Computed values

When the reaction of F⁻ with the SiGe oxide cluster model Ge(OH)₃-OSiH₃ that breaks the Ge–O bond in aqueous solution (associative pathway, 3 additional explicit waters, etchant concentration 1 mol/L) is calculated with B3LYP-D4/C-PCM (remark: this method missed its lab check), the free energy difference at 25 °C between the two points that fix the ωB97M-V barrier (upper minus lower) is 55.7 kJ/mol.

When the Si–O bond-breaking reaction in the etching of SiO₂ by aqueous HF₂⁻ with NH₄⁺, modeled by the Si(OH)₃-OSiH₃ cluster (1 M pre-complexed etchant, +3 explicit H2O, associative route) is calculated with B3LYP-D4/C-PCM (remark: this method missed its lab check), the free energy difference at 25 °C between the two points that fix the ωB97M-V barrier (upper minus lower) is 54.3 kJ/mol.

When the aqueous cleavage of the Ge-H bond of GeH(GeH3)2-H (a cluster model of germanium) by OH⁻ (2 further explicit waters, etchant at 1 mol/L, associative path) is calculated with B3LYP-D4/C-PCM (remark: this method missed its lab check; rough, as its top isn't a saddle; ωB97M-V's barriers for Ge and SiGe are far above those from measured etch rates), the free energy difference at 25 °C between the two points that fix the ωB97M-V barrier (upper minus lower) is 127.5 kJ/mol.

We ran B3LYP-D4/C-PCM on F⁻-induced Ge–O bond scission in the GeO₂ model cluster Ge(OH)₃-OGe(OH)₃ in water (associative pathway, 3 additional explicit waters, etchant concentration 1 mol/L) (remark: this method missed its lab check) and found that its free energy difference at 25 °C between the two points that fix the ωB97M-V barrier (upper minus lower) is 51.1 kJ/mol.

We ran B3LYP-D4/C-PCM on the aqueous cleavage of the Si-H bond of Si(SiH3)3-H (a cluster model of silicon) by NH2O⁻ (3 further explicit waters, etchant at 1 mol/L, associative path) (remark: this method missed its lab check) and found that its free energy difference at 25 °C between the two points that fix the ωB97M-V barrier (upper minus lower) is 88.0 kJ/mol.

When neutral Si–Ge bond hydrolysis in SiF₃–GeH₃ (SiGe cluster model) in water (model with 3 extra explicit waters, reacting associatively in pure water) is calculated with B3LYP-D4/C-PCM (remark: this method missed its lab check; ωB97M-V's barriers for Ge and SiGe are far above those from measured etch rates), the free energy difference at 25 °C between the two points that fix the ωB97M-V barrier (upper minus lower) is 88.2 kJ/mol.

We ran B3LYP-D4/C-PCM on the aqueous cleavage of the Si-O bond of Si(OH)3-OSi(OH)3 (a cluster model of SiO2) by F⁻ (1 further explicit water, etchant at 1 mol/L, associative path) (remark: this method missed its lab check; with so few waters the separated reactants lie too high, so the etchant seems too reactive) and found that its free energy difference at 25 °C between the two points that fix the ωB97M-V barrier (upper minus lower) is 62.5 kJ/mol.

When the H₂F₃⁻-induced splitting of the Si–N bond of the water-solvated silicon nitride cluster Si(OH)₃-NHSiH₃ (associative pathway, 3 additional explicit waters, etchant concentration 1 mol/L) is calculated with B3LYP-D4/C-PCM (remark: this method missed its lab check; ωB97M-V's Si-N barriers are far below those from measured etch rates), the free energy difference at 25 °C between the two points that fix the ωB97M-V barrier (upper minus lower) is 55.1 kJ/mol.

When the aqueous reaction in which H₂O₂ combined with NH₃ oxidizes the silicon–silicon bond of Si(SiH₃)(OH)₂-SiH₃ (a molecular model of silicon) (3 more explicit waters, c(etchant) = 1 mol/L, etchant preassembled, oxidation in multiple steps) is calculated with B3LYP-D4/C-PCM (remark: this method missed its lab check), the free energy difference at 25 °C between the two points that fix the ωB97M-V barrier (upper minus lower) is 53.6 kJ/mol.

We ran B3LYP-D4/C-PCM on Si-H scission by H2O (aq., SiH(GeH₃)F-H cluster for SiGe) (model with 3 extra explicit waters, reacting associatively in pure water) (remark: this method missed its lab check) and found that its free energy difference at 25 °C between the two points that fix the ωB97M-V barrier (upper minus lower) is 81.6 kJ/mol.

We ran B3LYP-D4/C-PCM on the aqueous cleavage of the Si-N bond of SiF-NH at a corner of the cage Si4(NH)6, whose other corners bear H (a cluster model of silicon nitride) by H3PO4 (3 further explicit waters, etchant at 1 mol/L, associative path) (remark: this method missed its lab check; ωB97M-V's Si-N barriers are far below those from measured etch rates) and found that its free energy difference at 25 °C between the two points that fix the ωB97M-V barrier (upper minus lower) is 7.8 kJ/mol.

When the aqueous cleavage of the Si-O bond of Si(OPO(OH)2)(OSiH3)2-OSiH3 (a cluster model of SiO2) by acid hydrolysis with H3O⁺ (associative pathway, 3 additional explicit waters, etchant concentration 1 mol/L) is calculated with B3LYP-D4/C-PCM (remark: this method missed its lab check; probably too high, as the hydronium must stay beside the bond), the free energy difference at 25 °C between the two points that fix the ωB97M-V barrier (upper minus lower) is 66.3 kJ/mol.

When the aqueous oxidation of the Si-Si bond of SiH(OSiH3)2-SiH3 (a cluster model of silicon's native oxide) by H2O2 (3 further explicit waters, etchant at 1 mol/L, multistep oxidation) is calculated with B3LYP-D4/C-PCM (remark: this method missed its lab check), the free energy difference at 25 °C between the two points that fix the ωB97M-V barrier (upper minus lower) is 95.3 kJ/mol.

We ran B3LYP-D4/C-PCM on SiF₃–OSi(OH)₂F + H2O (aqueous Si–O cleavage assisted by H₃PO₄, SiO₂ cluster model) (associative pathway, 3 additional explicit waters, etchant concentration 1 mol/L) (remark: this method missed its lab check; rough, as its top isn't a saddle) and found that its free energy difference at 25 °C between the two points that fix the ωB97M-V barrier (upper minus lower) is 14.1 kJ/mol.

We ran B3LYP-D4/C-PCM on Ti–O bond cleavage in Ti(OH)₃-OTi(OH)₃ (a cluster model of TiO₂) by HF in aqueous solution (3 additional explicit water molecules, 1 M etchant, pathway in which the metal first binds the incoming group) (remark: this method missed its lab check; the metal has fewer neighbors than in many solids, so may react far more easily than its film; the metal may hold too few waters; ωB97M-V's barriers on metals are below measured ones; forms with a further bridge, which can be much lower, were left out) and found that its free energy difference at 25 °C between the two points that fix the ωB97M-V barrier (upper minus lower) is 42.6 kJ/mol.

When the rupture of the Sn–O linkage of Sn(OH)₃–OSi(OH)₃ (a molecular model of tin silicate) on reaction with HCl in water (3 additional explicit water molecules, 1 M preassociated etchant, incoming ligand binds to the metal first) is calculated with B3LYP-D4/C-PCM (remark: this method missed its lab check; the metal has fewer neighbors than in many solids, so may react far more easily than its film; the metal may hold too few waters; ωB97M-V's barriers on metals are below measured ones; forms with a further bridge, which can be much lower, were left out), the free energy difference at 25 °C between the two points that fix the ωB97M-V barrier (upper minus lower) is 45.0 kJ/mol.